HSE predicts that Ba substituting for La in La2Ir3CoSi4 (space group P-4m2) (1 in 6) has a substitutional energy of 2.21 eV.
SevenNet-0 (machine-learned potential) gives a P dopant on a Se site (P$_{Se}$) in WSeTe (space group Pmmn) (1 out of 8) (remark: doubtful: it includes the strain energy of another functional's geometry) a substitutional energy of 0.41 eV.
GGA-PBEsol predicts that a Na dopant on an In site (Na$_{In}$) in zinc-blende InAs (space group F$\bar{4}$3m) (1 out of 16) has a substitutional energy of 1.76 eV.
HSE predicts that a Lu dopant on a Sc site (Lu$_{Sc}$) (8-fold site) in Sc$_{3}$PtNi$_{2}$ (space group P4/mmm) (1 out of 12) has a substitutional energy of 0.17 eV.
r2SCAN+SOC predicts that an Ag dopant on a Zn site (Ag$_{Zn}$) in CaMgZn$_{2}$Al$_{2}$ (space group P$\bar{3}$m1) (1 out of 12) has a substitutional energy of -0.04 eV.
HSE gives Cl substituting for P in zinc-blende BP (space group F-43m) (1 in 27) (remark: doubtful: it includes the strain energy of another functional's geometry) a substitutional energy of 5.52 eV.
r2SCAN+SOC gives a Pt dopant on an Ag site (Pt$_{Ag}$) in Ni$_{3}$AgCu$_{2}$Sn$_{2}$ (space group P$\bar{4}$m2) (1 out of 4) a substitutional energy of -1.20 eV.
GGA-PBEsol predicts that a Bi dopant on a Pb site (Bi$_{Pb}$) (site 3 of 4) in Pb$_{8}$S$_{6}$SeTe (space group P2/m) (1 out of 16) has a substitutional energy of 0.79 eV.
GGA-PBEsol gives In substituting for Ru in Ru2IrCuAl2 (space group P4/mmm) (1 in 8) (remark: doubtful) a substitutional energy of 0.03 eV.
GGA-PBEsol predicts that an O dopant on a N site (O$_{N}$) (5-fold site) in K$_{2}$BC$_{3}$N$_{3}$ (space group Fdd2) (1 out of 12) has a substitutional energy of -0.69 eV.
GGA-PBEsol predicts that Pd substituting for Ag (next to 10 Ag and 2 As) in Ag8As (space group I4/mmm) (1 in 24) has a substitutional energy of -0.41 eV.
WC predicts that a S dopant on a Cl site (S$_{Cl}$) in Cs$_{4}$HClBr$_{2}$ (space group P2/m) (1 out of 4) (remark: doubtful: it includes the strain energy of another functional's geometry) has a substitutional energy of 3.39 eV.
PET-OMat-S (machine-learned potential) gives a La dopant on a Np site (La$_{Np}$) in NpH$_{3}$ (space group P$\bar{3}$m1) (1 out of 12) a substitutional energy of -1.15 eV.
mBEEF predicts that Au substituting for Cd in RaCd2Sb2 (space group P-3m1) (1 in 12) (remark: doubtful: it includes the strain energy of another functional's geometry) has a substitutional energy of 0.29 eV.
vdW-DF-cx gives a Nb dopant on a Si site (Nb$_{Si}$) in CdI2-type SiS$_{2}$ (1 out of 9) (remark: doubtful: it includes the strain energy of another functional's geometry) a substitutional energy of -0.20 eV.
r²SCAN gives a Ni dopant on a Cu site (Ni$_{Cu}$) (site 2 of 3) in MnPd$_{4}$Cu$_{3}$ (space group P4/mmm) (1 out of 12) (remark: not the ground state) a substitutional energy of 0.47 eV.
r2SCAN+rVV10 predicts that a S dopant on a Te site (S$_{Te}$) (site 1 of 3) in ordered Hg$_{0.25}$Zn$_{0.75}$Te (space group Pmn2$_{1}$) (1 out of 16) has a substitutional energy of -0.48 eV.
r2SCAN+SOC gives a Ge dopant on a Si site (Ge$_{Si}$) in BaAg$_{2}$SiSTe$_{3}$ (space group Cm) (1 out of 4) (remark: doubtful: it includes the strain energy of another functional's geometry) a substitutional energy of 0.42 eV.
r2SCAN+D3(BJ)-ATM predicts that Zn substituting for Ga (site 1 of 4) in La2AgGa10 (space group C2/m) (1 in 40) (remark: doubtful: it includes the strain energy of another functional's geometry) has a substitutional energy of -0.06 eV.
SG4 predicts that a Sn-on-Cu substitution in stannite-type CZGS (1 in 10) has a substitutional energy of 2.26 eV.
PET-OMAD-S (machine-learned potential) gives Au substituting for Mo (11-fold site) in Mo3Al8 (space group C2/m) (1 in 9) a substitutional energy of 0.48 eV.
HSE gives an Ag dopant on a Ti site (Ag$_{Ti}$) in TiW$_{7}$ (space group P$\bar{4}$m2) (1 out of 4) a substitutional energy of 3.20 eV.
r²SCAN gives a Zn dopant on an Al site (Zn$_{Al}$) in TiNi$_{2}$Al (space group P6$_{3}$/mmc) (1 out of 8) a substitutional energy of 1.06 eV.
r2SCAN-L gives Ge substituting for Ga in AuZn4Ga (space group P4/mmm) (1 in 4) (remark: doubtful: it includes the strain energy of another functional's geometry) a substitutional energy of 0.39 eV.